DFT results

PBEsol ΔSCF on r²SCAN geometries run on monoclinic hafnium(IV) oxide, Ca_Hf–H_i pair, charge -1, atom: O with 3 Hf at 2.09 to 2.20 Å and 1 Ca at 2.29 Å, 2.3 Å from the defect (remark: such values missed their lab check) finished: ΔEB(O 1s) relative to the same site in the perfect lattice = -0.62 eV, O 1s core-level shift with respect to the site-averaged pristine bulk value = -0.39 eV
r2SCAN meta-GGA run on Ag at the bcc Mo Σ11 (113)[1-10] symmetric tilt boundary, one segregated atom for every 0.99 nm² of boundary (remark: not checked against measurements) finished: E_seg^FS (substitutional site in bulk Mo → as-cleaved surface site, negative = bound) = -2.23 eV
HSE06 on r²SCAN geometries run on amorphous In-Ga-Zn oxide (In:Ga:Zn = 2:1:1), In atom (bonded to 6 O; 3.85 Å from the defect) at an O vacancy with one H 2.6 Å away (charge -1; as H on metal; the missing O was bonded to 2 In and 2 Zn; the metals nearest to the vacant site are Zn at 1.6 Å, In at 1.9 Å, In at 2.1 Å, Zn at 2.5 Å and Zn at 3.5 Å) (remark: such values missed their lab check, which had only other elements; a learned potential made the glass; metals trap two of the electrons, and in HSE06 such forms are almost never as stable as charge +1) finished: quadrupole coupling constant C_Q of ¹¹⁵In = -94 MHz
RPBE ΔSCF on r²SCAN+rVV10 geometries run on (2×2)-O/Ru(0001) (0.25 ML, hcp hollow), C atom (bonded to 2 H, N and C; C-N 1.47 Å, C-C 1.52 Å; one of 2 alike) of intact adsorbed SiH2(NEt2)2, coverage = 0.57/nm2 (remark: its lab check passed, but had no case like this; partly dissociated, with a bond stretched by over 18%; at best metastable, as a reacted form is lower; a bond of the surface opens) finished: C 1s core-level binding energy (CLBE, Fermi-level reference, aligned to one measured peak) = 285.49 eV
r²SCAN ΔSCF on r²SCAN+rVV10 geometries run on bare TiSi2 (001) substrate (C54 phase), F atom (bonded to C) of intact adsorbed CF, coverage = 0.64/nm2 (remark: its lab check passed, but had no case like this; the thin slab distorts; the surface is metastable, as it has a lower form; at best metastable, as a reacted form is lower) finished: F 1s core-level binding energy (CLBE, Fermi-level reference, aligned to one measured peak) = 685.48 eV
r2SCAN meta-GGA run on non-crystalline In2O3, O atom (bonded to 4 In; 2.46 Å from the defect) at an O vacancy holding two H (charge +2; as one H on metal and a hydroxyl; the missing O was bonded to 4 In; nearest metals In at 2.1 Å, In at 2.1 Å, In at 2.4 Å, In at 2.6 Å and In at 3.5 Å) (remark: not checked against measurements; a learned potential made the glass; without the cell's charged background, about 0.2 eV higher per unit of positive charge; with the core hole its sign may differ) finished: initial-state O 1s core-level shift (CLS) from the mean O binding energy in the defect-free film = 0.02 eV, O 1s binding energy shift in the initial-state approximation, relative to the same atom without the defect = 0.16 eV
BEEF-vdW on rev-vdW-DF2 geometries run on clean rutile GeO2(110) slab, ordered monolayer of the phosphonic acid C18H39O3P (R-PO(OH)2 → RPO3H* + H*, R = octadecyl, H* on a surface anion), 4.2 molecules per square nanometre, with 3 in the computational cell (remark: this kind of calculation missed its lab check; sensitive to the slab's thickness; such changes were mostly too negative; not every molecule is bonded to the surface; protons moved, so the layer isn't quite the equation's product) finished: ΔWF upon coating (vacuum-level offset, band bending not included) = -2.66 eV
ωB97M-V//r²SCAN+rVV10 run on BMe3 adsorbed on Si(111), with one H on each top Si atom, coverage 0.87 per nm², intact (remark: not checked against measurements) finished: adsorption energy (negative if bound) = -0.31 eV
HSE06 on r²SCAN geometries run on InAlP2 (P-4m2) with 6.25% of the P sites occupied by C (1.4×10²¹ cm⁻³), ordered alloy, neutral dopants in a periodic supercell, undoped r2SCAN lattice parameters, without SOC (remark: this method missed its lab check) finished: optical m* for p-type carriers = 0.682 m₀, bare plasma energy = 1.66 eV
HSE06 on r²SCAN geometries run on boron nitride (space group F-43m, no. 216), recoil event initiated on the nitrogen sublattice, PKA bonded to 4 B, 184-atom supercell, T = 0 K, recoil about 3° off [-1-1-1] and 3° from the direction to a bonded neighbor, impact parameter 0.1 Å with the B atom 1.6 Å ahead, single trajectory at a PKA energy of 97.2 eV (remark: not checked against measurements) finished: max. PE over trajectory frames (perfect lattice taken as zero) = 68.42 eV
ωB97M-V/C-PCM//B3LYP-D4 run on the aqueous cleavage of the Sn-O bond of Sn(CH3)(OH)2-OSn(OH)2CH3 (a cluster model of a tin-oxo resist) by water (helped by NH3), 3 further explicit waters, etchant at 1 mol/L, hydrolysis (remark: this method missed its lab check; the metal has fewer neighbors than in many solids, so may react far more easily than its film; the metal may hold too few waters; ωB97M-V's barriers on metals are below measured ones; forms with a further bridge, which can be much lower, were left out) finished: activation free energy at 25 °C (largest rise from the reactants or any earlier minimum) = 31.6 kJ/mol, log₁₀(k_TST/s⁻¹) per bond (25 °C, [etchant] = 1 M) = 7.2
DD-r²SCAN run on 4H-carborundum, complex formed by a vanadium dopant on a Si site and an interstitial H atom, Si(h) site, total magnetization 2 μ_B (q = 0) and 1 μ_B (q = -1), metastable structure at q = 0 (remark: a lower electronic state was found; such values missed their lab check) finished: lattice relaxation energy in charge state 0, starting from the relaxed structure of charge state -1 = 1.73 eV, lattice relaxation energy in charge state -1, starting from the relaxed structure of charge state 0 = 1.49 eV